Pt4Pd3In in I4/mmm, on the lattice of Pt4Pd3Al by SevenNet-0 (machine-learned potential) -> lowest ω_opt(Γ) (< 0 if imaginary) 67.29 cm^-1
SiGe7 in P-4m2, at 8 GPa by r2SCAN -> lowest ω_opt(Γ) (< 0 if imaginary) 68.98 cm^-1